DFT results

Task: estimate the GGA-PBE result for a neutral S vacancy in Cd3ZnS4 [P-42m] (under -0.5% of biaxial strain in the (001) plane, 32-atom cell, from the pure elements) (remark: doubtful: it includes the strain energy of another functional's geometry).
Answer: formation energy 1.8 eV